First-principles data

compound, symmetry, case, functional, remark, result
diamond cubic Si, Fd-3m, "Al_Si-O_i complex, charge -1, C1 but nearly Cs symmetry, local vibrational mode: the 2nd highest of 2", HSE06 at r2SCAN's lattice, -, harmonic frequency calculated in the 64-atom host supercell with one k-point 625 cm-1
clean Mo(110) surface, -, "reaction pyrrole → NC4H4* + H* (by N-H scission), 1.12 nm² supercell", rev-vdW-DF2//r2SCAN+rVV10, r2SCAN+rVV10 missed its lab check on barriers, activation barrier relative to the adsorbed state 0.90 eV; transition-state energy relative to the separated reactants -1.35 eV
*Ir(CH2CHCH2)(CO)3 + *O → *Ir(CH2CHCH)(CO)3 + *OH on Ir(111), -, -, harmonic transition-state theory on rev-vdW-DF2, this method missed its lab check on barriers, "log10 of the site-normalized backward rate constant in s⁻¹ at unit coverages, 300 °C 3.5"
surface decomposition of CH3CH(O)CHN(CH2)CH2* to CH3CHCHN(CH2)CH2* + O* on the Si termination of NiSi2(111), -, -, rev-vdW-DF2, -, "d_TS(C-O), breaking bond 2.02 angstrom; transition-state imaginary-mode wavenumber with immobile slab atoms, sign dropped 308 cm-1; net adsorbate charge at the transition state from Bader analysis -2.08 e; zero-point energy contribution to the forward activation barrier -0.08 eV"
initially clean Pd(111) after adsorption of 11.4 H atoms per nm², -, 0.79 nm² surface cell, r2SCAN+rVV10, from a provisional projection; r2SCAN+rVV10's magnetism here may be an artefact, bond-averaged H–Pd ICOHP for added H with 3-fold Pd coordination in an fcc hollow -1.68 eV; average order of the H–Pd bonds as given by ICOBI for added hydrogen occupying an fcc hollow and attached to 3 Pd 0.24
hydroxylated α-Al2O3(0001) slab carrying 15.3 bridging OH groups per square nanometer of surface, -, "Si atom (in ClH2Si; bonded to 2 H and Cl, and to O of the surface) of the adsorbed product of the step O-H* + SiH2Cl2 → O-SiH2Cl* + HCl, areal coverage of 0.73 per square nanometer", r2SCAN+rVV10, the product may have lower forms, Si-H bond distance 1.48 angstrom; Si-Cl bond distance 2.09 angstrom; Si–O(surf) bond length 1.61 angstrom; height above the topmost non-hydrogen atom of the adsorbate-free surface 1.7 angstrom
reaction Ta((CH3)3CN)(N(CH3)2)2N* → Ta((CH3)3CN)(N(CH3)2)N* + N(CH3)2* on N-terminated ε-TaN(10-11), -, -, optB88-vdW//rev-vdW-DF2, the same calculation in rev-vdW-DF2 missed its lab check, "forward barrier E_a,fwd, referenced to the adsorbed reactant 0.39 eV"
Σ83 coincidence site lattice (119)[1-10] symmetric tilt boundary in fcc Ag, -, -, RPBE, not checked against measurements; a lower structure may exist; the cut leaves faces that lie above the crystal's plain ones; may depend on the cell's size, work of separation into two free surfaces 1.09 J/m²